compound	system	functional	remark	electron affinity (EA) [eV]
tin disulfide (SnS2)	two-dimensional (2D) nanosheet, bilayer, parallel stacking, S over Sn	PBE+D3(BJ)	-	5.38
ordered InTe0.5Se0.5	two-dimensional (2D) nanosheet, two stacked monolayers, same orientation, selenium over hollow sites	PBE	doubtful	4.23
molybdenum diselenide (MoSe2)	two-dimensional (2D) nanosheet	r2SCAN+rVV10	-	3.86
Mo1 Se1 Te1	two-dimensional (2D) nanosheet, bilayer, parallel stacking, Te over Se	r2SCAN	doubtful	4.89
Sb1 Sc1 Se1 Te2	two-dimensional (2D) nanosheet, bilayer, twist angle 180°, Se above subsurface Te	LDA	doubtful	5.56
In1 Sb1 Se2 Te1	two-dimensional (2D) nanosheet, bilayer, parallel stacking, Te over Se	r2SCAN	doubtful	5.81
ordered InSe0.5S0.5	two-dimensional (2D) nanosheet	PBE+D3(BJ)	doubtful	4.54
BiSbSe2Te	sheet, two layers, parallel, Se over Se	HSEsol	doubtful	4.69
InS	sheet, two layers, turned 180°, S over S	PBE0@PBE	-	4.06
S1 Se1 Zr1	two-dimensional (2D) nanosheet, bilayer, 180° twist, S on top of S	HSE06@PBE	-	4.79
Sb2 Se2 Te1	two-dimensional (2D) nanosheet, 2L, θ = 180°, Se atop Sb	PBE+D3	doubtful	3.95
tungsten disulfide (WS2)	two-dimensional (2D) nanosheet, 2L, θ = 180°, S atop W	revPBE	-	3.79
SnSSe	sheet, two layers, turned 180°, Se over Sn	PBEsol+D3(BJ)+SOC	doubtful	5.69
molybdenum ditelluride (MoTe2)	two-dimensional (2D) nanosheet	optB86b-vdW	-	3.95
WSeTe	sheet, two layers, parallel, Se over Te	rev-vdW-DF2	doubtful	3.40
indium monotelluride (InTe)	two-dimensional (2D) nanosheet, two monolayers in the same orientation, tellurium above tellurium	PBE+D3(BJ)	-	3.93